Computed values

Task: estimate the DD-PBE0 on HSE06 geometries result for silver substituting for hafnium (Ag_Hf) in HfO4Zr in #7 (polar orthorhombic phase, Hf and Zr in alternate (001) planes, charge 0, spin 1/2, about C1 symmetry, nucleus: Zr with 7 O at 2.02 to 2.27 Å, 2.1 Å from the atom with the most spin) (remark: not checked against measurements; the sign means little, as η is near 1).
Answer: quadrupole interaction constant eQV_zz/h for zirconium-91 -29.3 MHz

Q: What does DD-PBE0 on HSE06 geometries give for palladium substituting for zirconium (Pd_Zr) in monoclinic O2Zr in #14 (charge -3, spin 1/2, about C1 symmetry, nucleus: Zr with 7 O at 1.96 to 2.31 Å, 3.69 Å from the atom with the most spin) (remark: not checked against measurements)?
A: The quadrupole interaction constant eQV_zz/h for zirconium-91 is 25.0 MHz.